Compound, Symmetry, Functional, Result
HfLa2O5, #62, r²SCAN, ρ 6.79 g/cc; energy relative to competing phases 30 meV/atom; cohesion energy 7.32 eV per atom
Cu3Ta7O19, P63, r²SCAN+U, ρ 8.60 g/cc; energy relative to competing phases 9 meV/atom
V2Ti2AlLiO8, #20, r²SCAN+U, ρ 4.14 g/cc
CrMnSi4, P6222, r²SCAN, ρ 5.23 g/cc; energy relative to competing phases 86 meV/atom; cohesion energy 4.40 eV per atom; density of states at the Fermi level 0.20 per eV per atom
Ru3LaB2, #191, revTPSS, ρ 9.60 g/cc; density of states at the Fermi level 0.62 per eV per atom
Na3KC18F2, #191, r²SCAN, ρ 2.25 g/cc; energy relative to competing phases 82 meV/atom; cohesion energy 6.38 eV per atom; density of states at the Fermi level 0.23 per eV per atom
Tl2GeS4, #14, r²SCAN+rVV10, ρ 5.59 g/cc; energy relative to competing phases 3 meV/atom; cohesion energy 3.43 eV per atom
Al6Ni5O14, #2, r²SCAN, ρ 4.88 g/cc; energy relative to competing phases 39 meV/atom; cohesion energy 5.81 eV per atom